Calculated properties

At the r²SCAN level, KScIn2F6 in Fm-3m shows a ρ$_{calc}$ of 3.89 g/cm³, a signed distance to the hull of all other phases (positive above) of 138 meV atom⁻¹ and a cohesive energy of 4.46 eV atom⁻¹.

According to r²SCAN, trigonal CaZn$_2$Cl$_6$ in P$\bar{3}$1m has a ρ$_{calc}$ of 3.09 g/cm³, a signed distance to the hull of all other phases (positive above) of 43 meV atom⁻¹ and a cohesive energy of 3.21 eV atom⁻¹.

At the r2SCAN+rVV10 level, Fe4SnSe3S2 in P1 shows a ρ$_{calc}$ of 4.88 g/cm³, a signed distance to the hull of all other phases (positive above) of 37 meV atom⁻¹, a cohesive energy of 4.17 eV atom⁻¹ and a Fermi-level density of states of 0.15 per eV per atom.

At the r²SCAN level, triclinic BaGa$_5$Si$_3$ in P$\bar{1}$ shows a ρ$_{calc}$ of 4.83 g/cm³, a signed distance to the hull of all other phases (positive above) of 66 meV atom⁻¹, a cohesive energy of 3.58 eV atom⁻¹ and a Fermi-level density of states of 0.20 per eV per atom.

At the r2SCAN+rVV10 level, Li2HgSiTe4 in I-42m shows a ρ$_{calc}$ of 5.22 g/cm³, a signed distance to the hull of all other phases (positive above) of 12 meV atom⁻¹ and a cohesive energy of 2.87 eV atom⁻¹.

At the r2SCAN+U level, triclinic Mg$_4$MnV$_3$(PO$_4$)$_4$(OH)F$_3$ in P1 shows a ρ$_{calc}$ of 3.12 g/cm³ and a signed distance to the hull of all other phases (positive above) of 60 meV atom⁻¹.

According to r²SCAN, orthorhombic ScNi$_4$Si$_3$ in Amm2 has a ρ$_{calc}$ of 6.06 g/cm³, a signed distance to the hull of all other phases (positive above) of 29 meV atom⁻¹, a cohesive energy of 5.27 eV atom⁻¹ and a Fermi-level density of states of 0.48 per eV per atom.

According to r²SCAN, hexagonal Nb$_4$GaC$_3$ in P6$_3$/mmc has a ρ$_{calc}$ of 7.69 g/cm³, a signed distance to the hull of all other phases (positive above) of -14 meV atom⁻¹, a cohesive energy of 7.09 eV atom⁻¹ and a Fermi-level density of states of 0.28 per eV per atom.

According to r²SCAN, tetragonal Ba$_2$CrMn$_3$P$_4$ in P4$_2$/mcm has a ρ$_{calc}$ of 4.85 g/cm³, a signed distance to the hull of all other phases (positive above) of 11 meV atom⁻¹, a cohesive energy of 4.07 eV atom⁻¹ and a Fermi-level density of states of 0.25 per eV per atom.

At the r2SCAN+rVV10 level, CoGeMoSe6 in P63mc shows a ρ$_{calc}$ of 6.21 g/cm³, a signed distance to the hull of all other phases (positive above) of 157 meV atom⁻¹, a cohesive energy of 3.79 eV atom⁻¹ and a Fermi-level density of states of 0.14 per eV per atom.

According to r²SCAN, hexagonal Co$_3$ZnGa$_3$ in P6$_3$/mmc has a ρ$_{calc}$ of 8.32 g/cm³, a signed distance to the hull of all other phases (positive above) of 180 meV atom⁻¹, a cohesive energy of 3.44 eV atom⁻¹ and a Fermi-level density of states of 0.32 per eV per atom.

According to r²SCAN, cubic Hf$_6$Ti$_{20}$FeC$_{27}$ in Fm$\bar{3}$m has a ρ$_{calc}$ of 6.98 g/cm³, a signed distance to the hull of all other phases (positive above) of 69 meV atom⁻¹, a cohesive energy of 7.23 eV atom⁻¹ and a Fermi-level density of states of 0.13 per eV per atom.

According to r²SCAN, γ2-Mn5Al8 in R3m has a ρ$_{calc}$ of 4.33 g/cm³, a signed distance to the hull of all other phases (positive above) of 107 meV atom⁻¹, a cohesive energy of 3.63 eV atom⁻¹ and a Fermi-level density of states of 0.41 per eV per atom.

According to r²SCAN, monoclinic SiP$_2$O$_7$ in C2/c (no spin) has a ρ$_{calc}$ of 2.92 g/cm³ and a cohesive energy of 5.63 eV atom⁻¹. Experimentally, SiP2O7 (AIII, monoclinic, P21/c) has a density of 3.046 g/cm³ (single crystal, X-ray density, X-ray diffraction).

According to r2SCAN+rVV10, orthorhombic Nb$_3$SbS$_6$ in Amm2 has a ρ$_{calc}$ of 4.62 g/cm³, a signed distance to the hull of all other phases (positive above) of 27 meV atom⁻¹, a cohesive energy of 5.26 eV atom⁻¹ and a Fermi-level density of states of 0.32 per eV per atom.

At the r²SCAN level, trigonal LiPaUO$_6$ in P321 shows a ρ$_{calc}$ of 7.99 g/cm³, a signed distance to the hull of all other phases (positive above) of 29 meV atom⁻¹ and a cohesive energy of 6.71 eV atom⁻¹.

At the r2SCAN+U level, rhombohedral Mn$_2$FeRuO$_6$ in R3 shows a ρ$_{calc}$ of 5.62 g/cm³ and a signed distance to the hull of all other phases (positive above) of 25 meV atom⁻¹.

At the r2SCAN+rVV10 level, monoclinic WFeBi$_2$ in C2/m shows a ρ$_{calc}$ of 11.72 g/cm³, a signed distance to the hull of all other phases (positive above) of 93 meV atom⁻¹, a cohesive energy of 4.51 eV atom⁻¹ and a Fermi-level density of states of 0.50 per eV per atom.

According to r²SCAN, VO$_2$(M1) in P2$_1$/c (no spin) has a ρ$_{calc}$ of 4.74 g/cm³ and a cohesive energy of 6.02 eV atom⁻¹. In the lab, VO2 (P21/c) shows a cohesive energy of 5.96 eV per atom (heats of formation). In the lab, VO2 (monoclinic, P21/c) shows a density of 4.65 g/cm³ (X-ray density).

At the r2SCAN+rVV10 level, Ir2SiO7 in P21 shows a ρ$_{calc}$ of 7.25 g/cm³, a signed distance to the hull of all other phases (positive above) of 131 meV atom⁻¹, a cohesive energy of 5.38 eV atom⁻¹ and a Fermi-level density of states of 0.36 per eV per atom.

According to r²SCAN, monoclinic Nb$_5$CrC$_5$ in Cm has a ρ$_{calc}$ of 7.33 g/cm³, a signed distance to the hull of all other phases (positive above) of 51 meV atom⁻¹, a cohesive energy of 7.24 eV atom⁻¹ and a Fermi-level density of states of 0.30 per eV per atom.

At the r²SCAN level, orthorhombic MgTi$_2$Au in Pmmm shows a ρ$_{calc}$ of 7.64 g/cm³, a signed distance to the hull of all other phases (positive above) of 63 meV atom⁻¹, a cohesive energy of 3.97 eV atom⁻¹ and a Fermi-level density of states of 0.67 per eV per atom.

According to r2SCAN+rVV10, triclinic Mo$_3$Te$_5$ in P$\bar{1}$ has a ρ$_{calc}$ of 7.03 g/cm³, a signed distance to the hull of all other phases (positive above) of 58 meV atom⁻¹, a cohesive energy of 4.06 eV atom⁻¹ and a Fermi-level density of states of 0.41 per eV per atom.

According to r²SCAN, LaFeSiH in P4/mmm has a ρ$_{calc}$ of 5.61 g/cm³, a signed distance to the hull of all other phases (positive above) of 30 meV atom⁻¹, a cohesive energy of 4.49 eV atom⁻¹ and a Fermi-level density of states of 0.34 per eV per atom.

At the r²SCAN level, monoclinic Sr$_2$BiAlO$_5$ in Pc shows a ρ$_{calc}$ of 5.56 g/cm³ and a cohesive energy of 5.30 eV atom⁻¹.

At the r²SCAN level, hexagonal YCuZn$_4$ in P$\bar{6}$m2 shows a ρ$_{calc}$ of 7.13 g/cm³, a signed distance to the hull of all other phases (positive above) of -5 meV atom⁻¹, a cohesive energy of 2.67 eV atom⁻¹ and a Fermi-level density of states of 0.34 per eV per atom.

At the r²SCAN level, La3NiO4 in P3m1 shows a ρ$_{calc}$ of 6.77 g/cm³, a signed distance to the hull of all other phases (positive above) of 18 meV atom⁻¹, a cohesive energy of 6.57 eV atom⁻¹ and a Fermi-level density of states of 0.15 per eV per atom.

At the r²SCAN level, cubic Na$_7$VO$_6$ in P2$_1$3 shows a ρ$_{calc}$ of 2.63 g/cm³, a signed distance to the hull of all other phases (positive above) of 30 meV atom⁻¹ and a cohesive energy of 3.98 eV atom⁻¹.

According to r2SCAN+rVV10, rhombohedral Ga$_3$Bi$_5$ in R3m has a ρ$_{calc}$ of 7.96 g/cm³, a signed distance to the hull of all other phases (positive above) of 57 meV atom⁻¹, a cohesive energy of 2.67 eV atom⁻¹ and a Fermi-level density of states of 0.11 per eV per atom.

According to r²SCAN, monoclinic Co$_2$Hf$_2$NbN$_5$ in C2/m has a ρ$_{calc}$ of 9.92 g/cm³, a signed distance to the hull of all other phases (positive above) of 76 meV atom⁻¹ and a cohesive energy of 6.34 eV atom⁻¹.

At the r²SCAN level, tetragonal LaZnO$_2$ in P4/nmm shows a ρ$_{calc}$ of 6.75 g/cm³, a signed distance to the hull of all other phases (positive above) of 75 meV atom⁻¹, a cohesive energy of 5.41 eV atom⁻¹ and a Fermi-level density of states of 0.03 per eV per atom.

At the r²SCAN level, orthorhombic MgAlBO$_4$ in Pnma shows a ρ$_{calc}$ of 3.46 g/cm³, a signed distance to the hull of all other phases (positive above) of -12 meV atom⁻¹ and a cohesive energy of 6.29 eV atom⁻¹. In experiments on MgAlBO4 (Pnma), the density is 3.48 g/cm³ (sinhalite, single crystal).